DFT results

[r2SCAN] La12In3Bi [P4/mmm]: first-neighbor distance r(La–In) = 3.58 Å, first-neighbor distance r(La–Bi) = 3.59 Å, nearest-neighbour La–La distance = 3.59 Å
[r2SCAN+U] tetragonal Sr2Pb2ErCu3O8 [P4/mmm]: first-neighbor distance r(Cu–O) = 1.86 Å, first-neighbor distance r(Pb–O) = 2.15 Å, first-neighbor distance r(Er–O) = 2.37 Å, first-neighbor distance r(Sr–O) = 2.58 Å
[r2SCAN+U] KPu(SO4)2 [P-1]: first-neighbor distance r(S–O) = 1.47 Å, first-neighbor distance r(Pu–O) = 2.43 Å, first-neighbor distance r(K–O) = 2.67 Å
[r2SCAN+U] tetragonal LaAcCuO4 [I4mm]: first-neighbor distance r(Cu–O) = 1.91 Å, first-neighbor distance r(La–O) = 2.36 Å, first-neighbor distance r(Ac–O) = 2.44 Å
[r2SCAN] HfZr2Ni2Pd2As4 [Pm]: first-neighbor distance r(Ni–As) = 2.37 Å, first-neighbor distance r(Pd–As) = 2.47 Å, first-neighbor distance r(Zr–As) = 2.61 Å, first-neighbor distance r(Hf–As) = 2.76 Å
[r2SCAN+rVV10] tetragonal NaAcOBr2 [P4/nmm]: first-neighbor distance r(Ac–O) = 2.47 Å, first-neighbor distance r(Na–Br) = 2.87 Å
[r2SCAN] orthorhombic Y5Si4 [Pnma]: nearest-neighbour Si–Si distance = 2.46 Å, first-neighbor distance r(Y–Si) = 2.87 Å
[r2SCAN] orthorhombic Ho5Pd2In4 [Pbam]: first-neighbor distance r(Ho–Pd) = 2.81 Å, first-neighbor distance r(Pd–In) = 2.92 Å, first-neighbor distance r(Ho–In) = 3.19 Å
[r2SCAN+rVV10] monoclinic HgIBr3 [C2/m]: first-neighbor distance r(Hg–Br) = 2.45 Å, first-neighbor distance r(I–Br) = 2.72 Å
[r2SCAN+U] triclinic BaSrPbMn2Al9O20 [P1]: first-neighbor distance r(Al–O) = 1.74 Å, first-neighbor distance r(Mn–O) = 1.86 Å, first-neighbor distance r(Pb–O) = 2.36 Å, first-neighbor distance r(Sr–O) = 2.48 Å, first-neighbor distance r(Ba–O) = 2.65 Å
[r2SCAN] cubic K2YPuO6 [Fm-3m]: first-neighbor distance r(Pu–O) = 2.00 Å, first-neighbor distance r(Y–O) = 2.24 Å, first-neighbor distance r(K–O) = 3.00 Å
[r2SCAN+rVV10] tetragonal Rb2TiBr4F2 [I4/mmm]: first-neighbor distance r(Ti–F) = 1.82 Å, first-neighbor distance r(Ti–Br) = 2.55 Å, first-neighbor distance r(Rb–Br) = 3.50 Å